## Ti2IrPtNi2Tl2 in P-4m2
r²SCAN results
density: 13.35 g/cc
average nearest-neighbor distance ⟨dNN⟩: 2.723 Å
lattice constant a: 4.619 Å
c-axis length: 5.885 Å
average distance from the Tl site to its 8 nearest neighbors: 2.738 Å

## YSiGe in P-6m2, ordering with P-6m2 symmetry, 100% of pairs unlike
r²SCAN results
density: 5.148 g/cc
average nearest-neighbor distance ⟨dNN⟩: 2.676 Å
lattice constant a: 4.236 Å
c-axis length: 23.62 Å